one V atom on free-standing monolayer 1H-MoS2 with a vacancy of one Mo and three of its S neighbours (cut from the upper face) was studied in RPBE on r2SCAN+rVV10 geometries (remark: the same calculation in r2SCAN+rVV10 missed its lab check; the top is a crossing of two electronic states), where its energy relative to the free atom (at the transition state for passing through) equals -5.83 eV and its energy relative to an adatom on the pristine sheet (at the transition state for passing through) equals -3.82 eV.
Within r2SCAN+rVV10, single Cr atom on freestanding 1T-TiS2 monolayer with one S vacancy in the top S layer (remark: this method missed its lab check) is found to have an energy relative to the free atom (at the transition state for passing through) of -1.08 eV, an energy relative to bulk Cr (at the transition state for passing through) of 2.67 eV and an energy relative to an adatom on the pristine sheet (at the transition state for passing through) of 2.19 eV.
Within r2SCAN+rVV10, one Zr atom on free-standing graphene with a divacancy whose 4 rim atoms are replaced by O (remark: this method missed its lab check) is found to have an energy relative to the free atom (at the transition state for passing through) of -3.98 eV, an energy relative to bulk Zr (at the transition state for passing through) of 1.98 eV and an energy relative to an adatom on the pristine sheet (at the transition state for passing through) of -2.12 eV.
Within RPBE on r2SCAN+rVV10 geometries, one Na atom on a free-standing 1H-MoTe2 sheet with an O impurity on one Te site of the upper surface (remark: the same calculation in r2SCAN+rVV10 missed its lab check; a lower path may be missing) is found to have an energy relative to the free atom (at the transition state for passing through) of 2.94 eV and an energy relative to an adatom on the pristine sheet (at the transition state for passing through) of 3.47 eV.
Within r2SCAN+rVV10, one Nb atom on free-standing pristine monolayer 1H-WS2 (remark: this method missed its lab check) is found to have an energy relative to the free atom (at the transition state for passing through) of 0.87 eV and an energy relative to bulk Nb (at the transition state for passing through) of 7.63 eV.
one Li atom on free-standing monolayer 1H-WSe2 with one Se vacancy in the upper face was studied in HSE06+rVV10 on r2SCAN+rVV10 geometries (remark: the same calculation in r2SCAN+rVV10 missed its lab check; the path crosses beside the opening), where its energy relative to the free atom (at the transition state for passing through) equals 1.39 eV and its energy relative to an adatom on the pristine sheet (at the transition state for passing through) equals 2.57 eV.
Within RPBE on r2SCAN+rVV10 geometries, Sn adatom on a free-standing 1T-ZrS2 monolayer with a nearest-neighbour S divacancy across the layer, one vacancy in the top and one in the bottom face (remark: the same calculation in r2SCAN+rVV10 missed its lab check; may not be converged; the empty opening is metastable) is found to have an energy relative to the free atom (at the transition state for passing through) of -1.29 eV and an energy relative to an adatom on the pristine sheet (at the transition state for passing through) of 0.80 eV.
Within RPBE on r2SCAN+rVV10 geometries, Zr single atom on divacancy-defective freestanding h-BN monolayer (remark: the same calculation in r2SCAN+rVV10 missed its lab check; an electronic state is unsure) is found to have an energy relative to the free atom (at the transition state for passing through) of -6.99 eV and an energy relative to an adatom on the pristine sheet (at the transition state for passing through) of -6.52 eV.
single Cr atom on suspended graphene with one C vacancy and N substituted at all 3 rim sites was studied in rev-vdW-DF2 on r2SCAN+rVV10 geometries (remark: the same calculation in r2SCAN+rVV10 missed its lab check; the saddle is unconfirmed), where its energy relative to the free atom (at the transition state for passing through) equals -2.15 eV and its energy relative to an adatom on the pristine sheet (at the transition state for passing through) equals -1.74 eV.
Within HSE06+rVV10 on r2SCAN+rVV10 geometries, one Ta atom on a free-standing 1H-WSe2 sheet with an O impurity on one Se site of the upper surface (remark: the same calculation in r2SCAN+rVV10 missed its lab check; the highest hop lies on one face, not in the crossing) is found to have an energy relative to the free atom (at the transition state for passing through) of -1.25 eV and an energy relative to an adatom on the pristine sheet (at the transition state for passing through) of 0.60 eV.
Within r2SCAN+rVV10, one Sc atom on free-standing pristine monolayer 1H-MoSe2 (remark: this method missed its lab check) is found to have an energy relative to the free atom (at the transition state for passing through) of -0.85 eV and an energy relative to bulk Sc (at the transition state for passing through) of 3.35 eV.
Within r2SCAN+rVV10 on rev-vdW-DF2 geometries, one Y atom on suspended single-layer 1H-TaS2 with two vertically aligned S vacancies, one per face (remark: this method missed its lab check; noisy, as this method makes the sheet falsely magnetic) is found to have an energy relative to the free atom (at the transition state for passing through) of -3.89 eV and an energy relative to an adatom on the pristine sheet (at the transition state for passing through) of 2.63 eV.
Within rev-vdW-DF2 on r2SCAN+rVV10 geometries, Ru single atom on divacancy-defective freestanding h-BN monolayer (remark: the same calculation in r2SCAN+rVV10 missed its lab check; the saddle is unconfirmed) is found to have an energy relative to the free atom (at the transition state for passing through) of -7.48 eV and an energy relative to an adatom on the pristine sheet (at the transition state for passing through) of -6.33 eV.
Within HSE06+rVV10 on r2SCAN+rVV10 geometries, one Al atom on free-standing monolayer h-BN with a 21.8° tilt boundary of pentagons and heptagons, with N-N bonds (remark: the same calculation in r2SCAN+rVV10 missed its lab check; the highest hop lies on one face, not in the crossing) is found to have an energy relative to the free atom (at the transition state for passing through) of 0.25 eV and an energy relative to an adatom on the pristine sheet (at the transition state for passing through) of 0.57 eV.
one Mn atom on a free-standing graphene membrane with a F-terminated nanopore made by removing one six-membered ring, with 6 rim atoms bearing one F each was studied in RPBE on r2SCAN+rVV10 geometries (remark: the same calculation in r2SCAN+rVV10 missed its lab check; the top is a crossing of two electronic states), where its energy relative to the free atom (at the transition state for passing through) equals 1.30 eV and its energy relative to an adatom on the pristine sheet (at the transition state for passing through) equals 1.07 eV.
Within RPBE on r2SCAN+rVV10 geometries, one Mg atom on a free-standing graphene membrane with a F-terminated nanopore made by removing one six-membered ring, with 6 rim atoms bearing one F each (remark: the same calculation in r2SCAN+rVV10 missed its lab check) is found to have an energy relative to the free atom (at the transition state for passing through) of 0.87 eV and an energy relative to an adatom on the pristine sheet (at the transition state for passing through) of 0.82 eV.